Computed values

PBEsol gives CaTiO3 with the perovskite structure ((001) layer, in-plane strain εxx = εyy = -1%, Pm space group) (remark: not checked against measurements) a lowest zone-centre optical mode frequency (20-atom cell, LO–TO splitting neglected) of 113 cm⁻¹ and a highest Γ-point optical phonon frequency (20-atom cell, without LO-TO splitting) of 810 cm⁻¹.
PBEsol gives anatase TiO2 ((100) film at +1% biaxial strain, space group Imma) (remark: not checked against measurements) a lowest zone-centre optical mode frequency (24-atom cell, LO–TO splitting neglected) of 64 cm⁻¹ and a highest Γ-point optical phonon frequency (24-atom cell, without LO-TO splitting) of 798 cm⁻¹.
PBEsol predicts that a periodic (110) heterostructure of rutile-structured TiO2 and HfO2 (periodic 2/2 stack of cation planes, vanishing stress tensor, sp. gr. P-1) (remark: not checked against measurements) has a lowest zone-centre optical mode frequency (48-atom cell, LO–TO splitting neglected) of 46 cm⁻¹ and a highest Γ-point optical phonon frequency (48-atom cell, without LO-TO splitting) of 827 cm⁻¹.
PBEsol predicts that perovskite SrTiO3 with 1 La for Sr and 1 Al for Ti in 4 formula units (lowest arrangement found, (001) film clamped to the lattice of SrMoO3, space group P1) (remark: not checked against measurements; for one orientation of the dopants) has a lowest zone-centre optical mode frequency (20-atom cell, LO–TO splitting neglected) of 43 cm⁻¹ and a highest Γ-point optical phonon frequency (20-atom cell, without LO-TO splitting) of 800 cm⁻¹.